DFT results

crystal; symmetry; theory; result
SrGaGe; P-6m2, hexagonal; r2SCAN; "wavelength of the dip in R(λ) 640 nm; reflectivity at the dip 30 %"
Ce3AmV4O16; P-4m2, tetragonal; r²SCAN+U; "saturation magnetization 0.30 T; spin polarization at the Fermi level 100 %"
Sc4SnSbTe2; P2/m, monoclinic; r²SCAN+rVV10; "main component Vzz of the EFG tensor at Sb 0.44 ×10²¹ V/m²; ηQ(Sb) 0.21; Sb quadrupolar coupling constant CQ (absolute value) 5.83 MHz; highest nuclear quadrupole resonance frequency of antimony 1.73 MHz"
Sc6Cu2Sn; Immm, orthorhombic; r2SCAN; "saturation magnetization 0.020 T; spin polarization at the Fermi level -6 %"
rhombohedral perovskite KNbO3; -; r2SCAN; effective mass of electrons 1.00 m0
Hf2MoNi; Fm-3m, cubic; r2SCAN; "distance between the nearest hafnium and molybdenum atoms 2.80 Å; distance between the nearest hafnium and nickel atoms 2.80 Å"
InSnF3; Cm, monoclinic; r²SCAN+rVV10; "ratio of bulk modulus to shear modulus 1.37; longitudinal speed of sound 2.05 km s⁻¹; transverse wave speed cT 1.25 km s⁻¹; mean acoustic wave velocity 1.38 km s⁻¹; θD 153 K; minimum lattice thermal conductivity κ_min 0.35 W m⁻¹ K⁻¹"
Ca3YTi4O12; Pm; r²SCAN+U; ΔHf -3.49 eV per atom
Y3SnTe2; Immm, orthorhombic; r²SCAN+rVV10; ΔHf -1.43 eV per atom
La2Mg3Pd2; C2/m; r2SCAN; ΔHf -0.56 eV per atom
Sc5TiP6; C2/m; r2SCAN; computed bandgap energy 0.00 eV
LiGaI3; P21/m; HSE06; computed bandgap energy 3.26 eV